Calculated properties

LAK on r2SCAN geometries gives an In atom (bonded to 4 O and 1 H; to 5 O without the defect; 1.35 Å from the defect) at an O vacancy holding one H (charge -1; as H on metal; the missing O was bonded to 2 In, 1 Ga and 1 Zn; nearest metals In at 1.3 Å, In at 2.1 Å, Ga at 2.3 Å, Zn at 2.7 Å and Ga at 3.4 Å) in amorphous InGaZnO4 (cooled at 3 K/ps) (remark: such values missed their lab check, which had only other elements; a learned potential made the glass; metals trap two of the electrons, and in HSE06 such forms are almost never as stable as charge +1) a C_Q (e²qQ/h) of ¹¹⁵In of 266 MHz.